First-principles data

We ran HSE06 ΔSCF on r2SCAN+rVV10 geometries on a surface Zn atom (bonded to 3 O, and to I of the adsorbate; 1.4 Å below the adsorbate-free surface's top heavy atom) beside the adsorbed product of the step O-H* + SnI4 → O-SnI3* + HI on hydroxylated wurtzite ZnO(0001) (5.6 bridging OH/nm²) (adsorption density 0.92 nm⁻²) (remark: its lab check passed, but had no case like this; the slab has an unscreened polarization field; the slab's own field lowers the top's lines by roughly 0.2 eV against the substrate's; the product may have lower forms) and found that its core-level Zn 2p3/2 binding-energy shift (relative to the substrate's own line) is 0.33 eV.
When the Se knock-on in WSe2 (polytype 2H, knock-on atom with 3 bonds to W, 150-atom box at 0 K, r2SCAN+rVV10 cell parameters, knock-on direction roughly 3° from [10-10] and 65° away from heading toward a bonded neighbor, W atom 3.9 Å ahead lying 1.5 Å off the launch axis) is calculated with r2SCAN molecular dynamics (remark: not checked against measurements; from the kinematics of one head-on collision with a free atom), the minimum H ion energy to give the threshold recoil (for any lasting damage) is 986 eV, the minimum He ion energy to give the threshold recoil (for any lasting damage) is 267 eV, the minimum B ion energy to give the threshold recoil (for any lasting damage) is 116 eV, the minimum F ion energy to give the threshold recoil (for any lasting damage) is 78.5 eV, the minimum Ar ion energy to give the threshold recoil (for any lasting damage) is 55.0 eV and the minimum As ion energy to give the threshold recoil (for any lasting damage) is 49.1 eV.
We ran RPBE on r2SCAN geometries on an extra Mg atom in amorphous TaN (relaxed from the largest voids, mean over sites) (remark: not checked against measurements; a learned potential made the glass; an estimate, as the glass settled further at some sites) and found that its solution energy (against bulk Mg) is 0.55 eV.
We ran binary-encounter-Bethe (BEB) theory on G0W0 levels//ωB97X-D3(BJ) on gaseous BOCl2 (name: dichlorooxoboron) (remark: not checked against measurements) and found that its total electron-impact ionization cross section at 15 eV is 0.705 Å², its total electron-impact ionization cross section at 20 eV is 2.77 Å², its total electron-impact ionization cross section at 30 eV is 5.84 Å², its total electron-impact ionization cross section at 50 eV is 8.55 Å², its total electron-impact ionization cross section at 70 eV is 9.21 Å² and its total electron-impact ionization cross section at 100 eV is 9.05 Å².
When a complex of Cu at an interstitial site and Ca substituting for Al in alpha-Al2O3 (charge 0, atom: Al with 6 O at 1.80 to 2.14 Å and 1 Cu at 2.17 Å, 2.2 Å from the defect) is calculated with HSE06 ΔSCF on r2SCAN geometries (remark: such values missed their lab check, which had only other elements), the core-level Al 2p binding-energy shift (relative to the perfect crystal) is -0.14 eV.
We ran HISS on an H interstitial near the Al2SiO5/GaN(0001) interface (N-face (000-1) GaN/Al2SiO5 interface 2, 5.1 Å on the GaN side, bonded to 1 N in charge state +1, to 3 Ga in charge state -1) (remark: one site in one model; a metastable level in HSE06; the same calculation in HSE06 missed its lab check) and found that its transition level above valence band of GaN (0/-1) is 2.37 eV.
When P substituted on the Cu sublattice at the Al-terminated θ-CuAl2(001) ‖ Ta-terminated WC-type TaN(0001) coincidence interface (area per solute 1.08 nm², supercell with 3:15 surface cells, rotation angle 15°, in-plane strains in TaN of 0.1% and -3.7%) is calculated with RPBE (remark: the same calculation in r2SCAN missed its lab check; an idealized interface, with no sites tried inside the TaN; the fracture surfaces are metastable; a lower, rearranged form isn't counted; may depend strongly on the coverage; the conductor would break within itself first), the Rice-Wang change in the work of separation per solute atom (negative if embrittling) (solute on the CuAl2 fracture surface) is -0.77 eV.
We ran transition-state theory on PBEsol with r2SCAN+rVV10's prefactor on a F adatom on Al(110) (remark: the same calculation in r2SCAN+rVV10 missed its lab check on barriers) and found that its rate per path of hopping in the second easiest direction (25 °C) is 72000 s⁻¹, its rate per path of hopping in the second easiest direction (100 °C) is 2.3e+06 s⁻¹, its rate per path of hopping in the second easiest direction (250 °C) is 1.2e+08 s⁻¹ and its rate per path of hopping in the second easiest direction (400 °C) is 1e+09 s⁻¹.